Computed values

formula  space group  method  result
Ba2Eu2Sb2O  I4/mmm  r²SCAN+rVV10  mass density 6.31 g/cc; decomposition energy (negative if stable) -70 meV atom⁻¹; cohesive energy 4.42 eV atom⁻¹; DOS(EF) 0.10 per eV per atom
CsAgCl4  C2/c  DFT (PBE)  mass density 2.99 g/cc; decomposition energy (negative if stable) 2 meV atom⁻¹; cohesive energy 2.44 eV atom⁻¹
Ba2NI  P-3m1  r²SCAN+rVV10  mass density 5.63 g/cc; decomposition energy (negative if stable) -29 meV atom⁻¹; cohesive energy 3.99 eV atom⁻¹
strontium fluoroberyllate  P4/nbm  DFT (PBE)  mass density 3.73 g/cc; decomposition energy (negative if stable) 37 meV atom⁻¹; cohesive energy 5.25 eV atom⁻¹